DFT results

the aqueous reaction H3PO4 + Zn(OH)(OIn(OH)2(H2O))(H2O)2 → P(O)(OH)2(OIn(OH)2(H2O)) + Zn(OH)2(H2O)2 (solutes in molecular (undissociated) form, 1 M in pure water, implicit solvation only) was studied in ωB97M-V/SMD//B3LYP-D4 (remark: checked against only a few measurements), where its ΔG of reaction (25 °C) equals 14.2 kJ mol⁻¹ and its electronic reaction energy equals 24.5 kJ mol⁻¹.
Within ωB97M-V/C-PCM//B3LYP-D4, the aqueous reaction HF + Si(GeH3)(OSiH3)3 → SiF(OSiH3)3 + GeH4 (undissociated molecules at 1 mol/L in pure water, no explicit solvent) (remark: checked against only a few measurements) is found to have a ΔG of reaction (25 °C) of -144.8 kJ mol⁻¹.
the reaction HF + Si(OH)(GeH3)(SiH3)2 → SiF(OH)(GeH3)(SiH3) + SiH4 in aqueous solution (solutes in molecular (undissociated) form, 1 M in pure water, implicit solvation only) was studied in ωB97M-V/SMD//B3LYP-D4 (remark: checked against only a few measurements; the continuum hydrates HF too weakly), where its ΔG of reaction (25 °C) equals -135.4 kJ mol⁻¹ and its electronic reaction energy equals -127.7 kJ mol⁻¹.
Within LC-ωPBE-D3(BJ)/SMD//B3LYP-D4, the reaction H2O2 + SiH3(GeH3) → H2O + SiH3(OGeH3) in aqueous solution (solutes in molecular (undissociated) form, 1 M in pure water, implicit solvation only) (remark: checked against only a few measurements) is found to have a ΔG of reaction (25 °C) of -420.4 kJ mol⁻¹.
the reaction H2O2 + Sn(OH)3(OGa(OH)2(H2O)) → Ga(OH)2(OOH)(H2O) + Sn(OH)4 in aqueous solution (solutes in molecular (undissociated) form, 1 M in pure water, implicit solvation only) was studied in ωB97M-V/SMD//B3LYP-D4 (remark: checked against only a few measurements), where its ΔG of reaction (25 °C) equals 8.4 kJ mol⁻¹ and its electronic reaction energy equals 30.5 kJ mol⁻¹.
Within LC-ωPBE-D3(BJ)/SMD//B3LYP-D4, the reaction H2O + Si(OH)3(OSiF3) → SiF3(OH) + Si(OH)4 in aqueous solution (solutes in molecular (undissociated) form, 1 M in pure water, implicit solvation only) (remark: checked against only a few measurements) is found to have a ΔG of reaction (25 °C) of 1.0 kJ mol⁻¹.
Within ωB97M-V/SMD//B3LYP-D4, the reaction Ti(OH)3(NHTi(OH)3) + NH3 = 2 Ti(OH)3(NH2) in aqueous medium (solutes in molecular (undissociated) form, 1 M in pure water, implicit solvation only) (remark: checked against only a few measurements) is found to have a ΔG of reaction (25 °C) of -60.9 kJ mol⁻¹ and an electronic reaction energy of -59.2 kJ mol⁻¹.
the reaction HF + Zr(OH)3(NH2) → NH3 + ZrF(OH)3 in aqueous solution (solutes in molecular (undissociated) form, 1 M in pure water, implicit solvation only) was studied in ωB97M-V/C-PCM//B3LYP-D4 (remark: checked against only a few measurements), where its ΔG of reaction (25 °C) equals -130.4 kJ mol⁻¹.
the reaction HCl + GeH2(OH)(GeH3) → H2O + GeH2Cl(GeH3) in aqueous solution (solutes in molecular (undissociated) form, 1 M in pure water, implicit solvation only) was studied in r2SCAN-D4/SMD//B3LYP-D4 (remark: checked against only a few measurements), where its ΔG of reaction (25 °C) equals -51.5 kJ mol⁻¹.
the solution-phase reaction HF + Ga(OH)2(OGa(OH)2(H2O))(H2O) → GaF(OH)2(H2O) + Ga(OH)3(H2O) (H2O solvent) (solutes in molecular (undissociated) form, 1 M in pure water, implicit solvation only) was studied in DLPNO-CCSD(T)/CBS//B3LYP-D4 plus ωB97M-V/SMD solvation (remark: checked against only a few measurements; the continuum hydrates HF too weakly), where its ΔG of reaction (25 °C) equals -4.4 kJ mol⁻¹.
Within DLPNO-CCSD(T)/CBS//B3LYP-D4 plus ωB97M-V/SMD solvation, the aqueous reaction H2O2 + GeH3(GeH3) → H2O + GeH2(OH)(GeH3) (undissociated molecules at 1 mol/L in pure water, no explicit solvent) (remark: checked against only a few measurements) is found to have a ΔG of reaction (25 °C) of -363.0 kJ mol⁻¹.
the aqueous reaction H2O2 + GeF(OH)2(OSiH3) → GeF(OH)2(OOH) + SiH3(OH) (undissociated molecules at 1 mol/L in pure water, no explicit solvent) was studied in ωB97M-V/SMD//B3LYP-D4 (remark: checked against only a few measurements), where its ΔG of reaction (25 °C) equals 23.1 kJ mol⁻¹ and its electronic reaction energy equals 24.2 kJ mol⁻¹.
Within r2SCAN-D4/SMD//B3LYP-D4, the reaction H2O + SiH(SiH3)2(OSiH3) → Si(OH)(SiH3)2(OSiH3) + H2 in aqueous solution (solutes in molecular (undissociated) form, 1 M in pure water, implicit solvation only) (remark: checked against only a few measurements) is found to have a ΔG of reaction (25 °C) of -77.5 kJ mol⁻¹.
the reaction H2O + SiH2(OH)(SbH2) → SiH2(OH)2 + SbH3 in aqueous solution (solutes in molecular (undissociated) form, 1 M in pure water, implicit solvation only) was studied in ωB97M-V/SMD//B3LYP-D4 (remark: checked against only a few measurements), where its ΔG of reaction (25 °C) equals -86.1 kJ mol⁻¹ and its electronic reaction energy equals -68.7 kJ mol⁻¹.
Within ωB97M-V/C-PCM//B3LYP-D4, the aqueous reaction HF + H10N6Si4 (SMILES N1[SiH]2N[SiH]3N[SiH]1N[SiH](N2)N3) → H11FN6Si4 (SMILES N[SiH]1N[SiH]2N[SiH](F)N[SiH](N1)N2) (undissociated molecules at 1 mol/L in pure water, no explicit solvent) (remark: checked against only a few measurements) is found to have a ΔG of reaction (25 °C) of -137.7 kJ mol⁻¹.
Within LC-ωPBE-D3(BJ)/SMD//B3LYP-D4, the reaction H2O + SiH3(NHSiH3) → SiH3(NH2) + SiH3(OH) in aqueous solution (solutes in molecular (undissociated) form, 1 M in pure water, implicit solvation only) (remark: checked against only a few measurements) is found to have a ΔG of reaction (25 °C) of -26.0 kJ mol⁻¹.
Within PBE0-D3(BJ)/SMD//B3LYP-D4, the reaction HF + SiF2(GeH3)2 → SiF3(GeH3) + GeH4 in aqueous solution (solutes in molecular (undissociated) form, 1 M in pure water, implicit solvation only) (remark: checked against only a few measurements; the continuum hydrates HF too weakly) is found to have a ΔG of reaction (25 °C) of -122.6 kJ mol⁻¹.
the reaction HF + SiF(OH)2(OSiF3) → SiF4 + SiF(OH)3 in aqueous solution (solutes in molecular (undissociated) form, 1 M in pure water, implicit solvation only) was studied in PBE0-D3(BJ)/SMD//B3LYP-D4 (remark: checked against only a few measurements; the continuum hydrates HF too weakly), where its ΔG of reaction (25 °C) equals -14.4 kJ mol⁻¹.
the aqueous reaction HOOCCOOH + Sn(OH)3(OGa(OH)2(H2O)) → Ga(OH)2(OC(O)(C(O)(OH)))(H2O) + Sn(OH)4 (solutes in molecular (undissociated) form, 1 M in pure water, implicit solvation only) was studied in DLPNO-CCSD(T)/CBS//B3LYP-D4 plus ωB97M-V/SMD solvation (remark: checked against only a few measurements), where its ΔG of reaction (25 °C) equals -21.9 kJ mol⁻¹.
Within ωB97M-V/SMD//B3LYP-D4, the aqueous reaction H2O + GeCl2(OH)(OGeH3) → GeH3(OH) + GeCl2(OH)2 (undissociated molecules at 1 mol/L in pure water, no explicit solvent) (remark: checked against only a few measurements) is found to have a ΔG of reaction (25 °C) of -0.3 kJ mol⁻¹ and an electronic reaction energy of 15.6 kJ mol⁻¹.
Within LC-ωPBE-D3(BJ)/SMD//B3LYP-D4, the reaction HF + SiH(SiH3)3 → SiHF(SiH3)2 + SiH4 in aqueous solution (solutes in molecular (undissociated) form, 1 M in pure water, implicit solvation only) (remark: checked against only a few measurements; the continuum hydrates HF too weakly) is found to have a ΔG of reaction (25 °C) of -76.4 kJ mol⁻¹.
the reaction SiF3(GeH3) + H2O → SiF3(OH) + GeH4 in aqueous solution (solutes in molecular (undissociated) form, 1 M in pure water, implicit solvation only) was studied in DLPNO-CCSD(T)/CBS//B3LYP-D4 plus ωB97M-V/SMD solvation (remark: checked against only a few measurements), where its ΔG of reaction (25 °C) equals -102.6 kJ mol⁻¹.
Within r2SCAN-D4/SMD//B3LYP-D4, the aqueous reaction CH3C(O)OOH + Si(OH)3(SnH3) → CH3COOH + Si(OH)3(OSnH3) (undissociated molecules at 1 mol/L in pure water, no explicit solvent) (remark: checked against only a few measurements) is found to have a ΔG of reaction (25 °C) of -456.1 kJ mol⁻¹.
Within PBE0-D3(BJ)/SMD//B3LYP-D4, the reaction H2O2 + SiH(OH)(SiH3)(SnH3) → H2O + Si(OH)2(SiH3)(SnH3) in aqueous solution (solutes in molecular (undissociated) form, 1 M in pure water, implicit solvation only) (remark: checked against only a few measurements) is found to have a ΔG of reaction (25 °C) of -423.5 kJ mol⁻¹.